According to r2SCAN+D4, (H₅O₂)(Cl₂)Cl in P2/m has a volumetric mass density of 1.61 g cm⁻³ and an energy above the convex hull of competing phases of 6 meV per atom.